Calculated properties

compound & symmetry & system & theory & result \\
\hline
B2 ScRh & - & - & PBE & crystal density 7.29 g/cm3; decomposition energy ΔE$_{d}$ (compound minus competing phases) -285 meV atom⁻¹; energy of cohesion 5.93 eV/atom; electronic density of states at the Fermi level N(E$_{F}$) 0.31 per eV per atom \\
rhombohedral BaScCu$_{8}$ & R3m & compare: mixture & PBE & V$_{atom}$ (PBE) 18.23 A^3/atom; PBE formation energy -0.038 eV/atom \\